DFT results

Crystal; System; Method; Density of states N(E) averaged over approximately E_F ± 0.2 eV [states/eV per atom]
ruthenium boride (RuB); (11-20) surface slab, approx. thickness 7 Å, Os instead of the outermost Ru; LDA; 0.628